First-principles data

the reaction SiF2I2* → SiF2I* + I* on Si-terminated PtSi(011) (axes b < a < c) was studied in harmonic transition-state theory on RPBE//rev-vdW-DF2 (remark: the barrier may be too low, as DFT didn't follow the whole path), where its log10 of the backward rate constant in s⁻¹ (300 °C, per site at unit coverages) equals -2.7 and its log10 of the reaction probability per collision from the gas (300 °C) equals -9.1. the reaction cyclo[CH2CH2CH2CH2CH2CH2]* → cyclo[CH2CH2CH2CH2CH2CH]* + H* on Ru(10-11) was studied in harmonic transition-state theory on RPBE//rev-vdW-DF2, where its log10 of the backward rate constant in s⁻¹ (300 °C, per site at unit coverages) equals 8.7 and its log10 of the reaction probability per collision from the gas (300 °C) equals -11.2. Within harmonic transition-state theory on r²SCAN+rVV10//rev-vdW-DF2, the reaction HF* → F* + H* on Si-terminated tetragonal MoSi2(112) precovered with 14.5 F per nm² (1.24 nm² of surface per periodic cell) (remark: the same calculation in rev-vdW-DF2 missed its lab check on clean surfaces' barriers; the surface itself rearranges; the layer has a lower arrangement that the search missed; the layer rearranges into a higher form than its reference, and a lower one may exist; may include a further rebuilding of the surface) is found to have a log10 of the backward rate constant in s⁻¹ (300 °C, per site at unit coverages) of -6.4. Within harmonic transition-state theory on optB88-vdW//rev-vdW-DF2, the reaction Si2* → 2 Si* on Mo(321) (remark: the same calculation in rev-vdW-DF2 missed its lab check on barriers) is found to have a log10 of the backward rate constant in s⁻¹ (300 °C, per site at unit coverages) of 8.4. the reaction Ti(CH3CH(CH3)O)2* → Ti(CH3CH(CH3)O)* + CH3CH(CH3)O* on Si-terminated C49-TiSi2(021) (axes a < c < b) was studied in harmonic transition-state theory on RPBE//rev-vdW-DF2, where its log10 of the backward rate constant in s⁻¹ (300 °C, per site at unit coverages) equals 8.2. NH3(ad) → NH2(ad) + H(ad) on β-Mo2N(001) (Mo/N-terminated) was studied in harmonic transition-state theory on r²SCAN+rVV10//rev-vdW-DF2 (remark: the same calculation in rev-vdW-DF2 missed its lab check on barriers), where its log10 of the backward rate constant in s⁻¹ (300 °C, per site at unit coverages) equals 1.3 and its log10 of the reaction probability per collision from the gas (300 °C) equals -0.4. the reaction CH3CCHCCH3* → CH3CCHCCH2* + H* on Al-terminated θ-CuAl2(001) precovered with 10.9 O per nm² (1.46 nm² cell) was studied in harmonic transition-state theory on optB88-vdW//rev-vdW-DF2 (remark: the same calculation in rev-vdW-DF2 missed its lab check on clean surfaces' barriers; the surface itself rearranges; the layer rearranges into a higher form than its reference, and a lower one may exist; the layer has a lower arrangement that the search missed; the barrier may be too high, as the path starts above the reactants' lowest state; may include a further rebuilding of the surface), where its log10 of the backward rate constant in s⁻¹ (300 °C, per site at unit coverages) equals -8.5. the surface reaction cyclo[CH(CH2CH3)CH2CH2CH2CH2]* → cyclo[C(CH2CH3)CH2CH2CH2CH2]* + H* over the Si-terminated (111) plane of NiSi2 was studied in harmonic transition-state theory on RPBE//rev-vdW-DF2, where its log10 of the backward rate constant in s⁻¹ (300 °C, per site at unit coverages) equals -1.5 and its log10 of the reaction probability per collision from the gas (300 °C) equals -23.3. Within harmonic transition-state theory on r²SCAN+rVV10//rev-vdW-DF2, the H-transfer step from adsorbed SiH2Cl2 to the Rh(111) surface, SiH2Cl2* → SiHCl2* + H* (remark: the same calculation in rev-vdW-DF2 missed its lab check on barriers; it probably has a faster way to split; no saddle was found on the path; the slab's lower magnetic state isn't used; a reactant or product has no intact minimum) is found to have a log10 of the backward rate constant in s⁻¹ (300 °C, per site at unit coverages) of -5.9. Within harmonic transition-state theory on rev-vdW-DF2, the reaction Br2* → 2 Br* on Al-terminated γ-TiAl(110) (remark: this method missed its lab check on barriers; no saddle, as the path falls straight to the products; a reactant or product has no intact minimum) is found to have a log10 of the backward rate constant in s⁻¹ (300 °C, per site at unit coverages) of 5.5. Within harmonic transition-state theory on r²SCAN+rVV10//rev-vdW-DF2, the reaction CH3N* → CH3* + N* on Co/Si-terminated CoSi(100) (remark: the same calculation in rev-vdW-DF2 missed its lab check on barriers; the energy of spin polarization is rev-vdW-DF2's; the slab's lower magnetic state isn't used) is found to have a log10 of the backward rate constant in s⁻¹ (300 °C, per site at unit coverages) of 0.2. the reaction cyclo[C(CH2CH3)(SiH)CHCHCHCH]* → cyclo[C(CH2CH3)(Si)CHCHCHCH]* + H* on Ni/Si-terminated NiSi(111) was studied in harmonic transition-state theory on r²SCAN+rVV10//rev-vdW-DF2 (remark: the same calculation in rev-vdW-DF2 missed its lab check on barriers), where its log10 of the backward rate constant in s⁻¹ (300 °C, per site at unit coverages) equals 2.4. the elementary step H2* → 2H* on Ir(111) with a Si precoverage of 16.5 × 10¹⁴ atoms/cm² (1.03 nm² of surface per periodic cell) was studied in harmonic transition-state theory on optB88-vdW//rev-vdW-DF2 (remark: the same calculation in rev-vdW-DF2 missed its lab check on clean surfaces' barriers; the layer has a lower arrangement that the search missed; the layer is metastable), where its log10 of the backward rate constant in s⁻¹ (300 °C, per site at unit coverages) equals -2.3 and its log10 of the reaction probability per collision from the gas (300 °C) equals -6.8. Within harmonic transition-state theory on rev-vdW-DF2, the reaction CH2OH* → CH2* + OH* on Si-terminated tetragonal WSi2(112) (remark: this method missed its lab check on barriers; the surface itself rearranges) is found to have a log10 of the backward rate constant in s⁻¹ (300 °C, per site at unit coverages) of -7.7. Within harmonic transition-state theory on optB88-vdW//rev-vdW-DF2, the reaction WOBr4* → WBr4* + O* on W(110) (remark: the same calculation in rev-vdW-DF2 missed its lab check on barriers; only an estimate, as no saddle converged; a reactant or product has no intact minimum) is found to have a log10 of the backward rate constant in s⁻¹ (300 °C, per site at unit coverages) of 0.9. Within harmonic transition-state theory on RPBE//rev-vdW-DF2, the reaction NbBr2* + H* → NbBr* + HBr* on Si-terminated NbSi2(10-12) is found to have a log10 of the backward rate constant in s⁻¹ (300 °C, per site at unit coverages) of 10.5. Within harmonic transition-state theory on rev-vdW-DF2, the reaction Al(CH3CH(CH2)CH3)(acac)* → Al(acac)* + CH3CH(CH2)CH3* on Al/Co-terminated CoAl(110) (acac: acetylacetonate) (remark: this method missed its lab check on barriers; an earlier saddle may be higher) is found to have a log10 of the backward rate constant in s⁻¹ (300 °C, per site at unit coverages) of 8.4. Within harmonic transition-state theory on RPBE//rev-vdW-DF2, the reaction Ir(acac)3* → Ir(acac)2* + acac* on Si-terminated IrSi(011) (axes b < a < c) (acac: acetylacetonate) (remark: DFT didn't follow the whole path) is found to have a log10 of the backward rate constant in s⁻¹ (300 °C, per site at unit coverages) of -22.8 and a log10 of the reaction probability per collision from the gas (300 °C) of -27.1. Within harmonic transition-state theory on RPBE//rev-vdW-DF2, dissociation of adsorbed SiH3I into SiH2I* and H* on Si-terminated TaSi2(10-12) (remark: it probably has a faster way to split; the saddle is mainly another motion than the bond's breaking) is found to have a log10 of the backward rate constant in s⁻¹ (300 °C, per site at unit coverages) of 6.0 and a log10 of the reaction probability per collision from the gas (300 °C) of -6.0. CH3I* dissociation to CH3* + I* on the HfN(100) surface exposing both Hf and N was studied in harmonic transition-state theory on optB88-vdW//rev-vdW-DF2 (remark: the same calculation in rev-vdW-DF2 missed its lab check on barriers; the program warned about an electronic state; no saddle, as the path falls straight to the products; a reactant or product has no intact minimum), where its log10 of the backward rate constant in s⁻¹ (300 °C, per site at unit coverages) equals -10.0. Within harmonic transition-state theory on optB88-vdW//rev-vdW-DF2, the reaction CHCC* → CH* + C2* on Si-terminated CoSi2(111) precovered with 16.1 Si per nm² (1.12 nm² cell) (remark: the same calculation in rev-vdW-DF2 missed its lab check on clean surfaces' barriers; the barrier may be too high, as the path starts above the reactants' lowest state; the surface itself rearranges; the products may have a lower form, or attract) is found to have a log10 of the backward rate constant in s⁻¹ (300 °C, per site at unit coverages) of 5.4.